2H-copper aluminum dioxide, Sb_{Cu}, 1 in every 8 substituted
functional: DD-PBE0
calculated occupied-unoccupied gap: 0.000 eV

SnGe4S2Te3 (Cm), neutral Te vacancy (site 1 of 3), 30-atom cell
functional: hybrid DFT (HSE06)
calculated occupied-unoccupied gap: 0.000 eV

monoclinic Mg2SnGeN4 (Pc, monoclinic), Cu_{Mg} (site 1 of 2), 25% Cu doping
functional: HSEsol
calculated occupied-unoccupied gap: 1.749 eV
total magnetic moment per cell: 1 μB
largest local spin magnetic moment μ_spin: 0.662 μB

α-strontium disilicide, As_{Si}, 1 in every 16 substituted
functional: DFT (r2SCAN)
calculated occupied-unoccupied gap: 0.000 eV

orthorhombic Hg2ZnO3 (Cmc21, orthorhombic)
functional: hybrid DFT (HSE06)
calculated occupied-unoccupied gap: 0.079 eV

monoclinic CsClF2 (C2/m, monoclinic), neutral V_{F}, 32 atoms/cell
functional: hybrid DFT (HSE06)
calculated occupied-unoccupied gap: 3.341 eV
total magnetic moment per cell: 1 μB
largest local spin magnetic moment μ_spin: 0.472 μB

orthorhombic KTl (Cmce, orthorhombic), neutral V_{K} (next to 4 K and 6 Tl), 24 atoms/cell
functional: TM
calculated occupied-unoccupied gap: 0.000 eV

epsilon-iron monosilicide, Ni_{Si}, 1 in every 16 substituted
functional: sX-LDA
remark: doubtful: the moment doesn't fit the electron count, so bands are partly filled on this k-mesh
calculated occupied-unoccupied gap: 0.000 eV
total magnetic moment per cell: 49.5 μB
largest local spin magnetic moment μ_spin: 3.497 μB